DFT results

At the r2SCAN with spin–orbit coupling level, C7H14Cl2N6OS2 (P-1) shows a valence-band spin splitting of 0.00 meV, an α (VB spin splitting) of 0.00 eV Å, a spin splitting of the conduction band of 0.00 meV and a conduction band spin splitting parameter α$_c$ of 0.00 eV Å.
At the r2SCAN with spin–orbit coupling level, CuI (P4/nmm) shows a valence-band spin splitting of 0.00 meV, an α (VB spin splitting) of 0.00 eV Å, a spin splitting of the conduction band of 0.00 meV and a conduction band spin splitting parameter α$_c$ of 0.00 eV Å.
According to r2SCAN with spin–orbit coupling, KAgBeBr4 (P21/m) has a valence-band spin splitting of 0.00 meV, an α (VB spin splitting) of 0.00 eV Å, a spin splitting of the conduction band of 0.00 meV and a conduction band spin splitting parameter α$_c$ of 0.00 eV Å.
At the r2SCAN with spin–orbit coupling level, Ta4Rh5Sb5 (I-4) shows a valence-band spin splitting of 4 meV, an α (VB spin splitting) of 0.12 eV Å, a spin splitting of the conduction band of 18 meV and a conduction band spin splitting parameter α$_c$ of 0.25 eV Å.
At the r2SCAN with spin–orbit coupling level, AtCsO$_3$ (R3m) shows a valence-band spin splitting of 260 meV, an α (VB spin splitting) of 1.2 eV Å, a spin splitting of the conduction band of 630 meV and a conduction band spin splitting parameter α$_c$ of 2.7 eV Å.
At the r2SCAN with spin–orbit coupling level, Ba$_3$O$_{16}$P$_4$Sb$_2$ (C2/c) shows a valence-band spin splitting of 0.00 meV, an α (VB spin splitting) of 0.00 eV Å, a spin splitting of the conduction band of 0.00 meV and a conduction band spin splitting parameter α$_c$ of 0.00 eV Å.
At the r2SCAN with spin–orbit coupling level, La$_3$NS$_3$ (Pnma) shows a valence-band spin splitting of 0.00 meV, an α (VB spin splitting) of 0.00 eV Å, a spin splitting of the conduction band of 0.00 meV and a conduction band spin splitting parameter α$_c$ of 0.00 eV Å.
At the r2SCAN with spin–orbit coupling level, CdGaTaO5 (C2/c) shows a valence-band spin splitting of 0.00 meV, an α (VB spin splitting) of 0.00 eV Å, a spin splitting of the conduction band of 0.00 meV and a conduction band spin splitting parameter α$_c$ of 0.00 eV Å.
According to r2SCAN with spin–orbit coupling, AgF$_6$HgIn (P4$_2$nm) has a valence-band spin splitting of 3 meV and a spin splitting of the conduction band of 0.00 meV.
At the r2SCAN with spin–orbit coupling level, GeLi$_2$O$_2$S$_2$Sr (C2) shows a valence-band spin splitting of 14 meV and a spin splitting of the conduction band of 0.00 meV.
At the r2SCAN with spin–orbit coupling level, F$_8$K$_6$Pb (R$\bar{3}$) shows a valence-band spin splitting of 0.00 meV, an α (VB spin splitting) of 0.00 eV Å, a spin splitting of the conduction band of 0.00 meV and a conduction band spin splitting parameter α$_c$ of 0.00 eV Å.
According to r2SCAN with spin–orbit coupling, β-H$_3$KSi has a valence-band spin splitting of 0.00 meV, an α (VB spin splitting) of 0.00 eV Å, a spin splitting of the conduction band of 0.00 meV and a conduction band spin splitting parameter α$_c$ of 0.00 eV Å.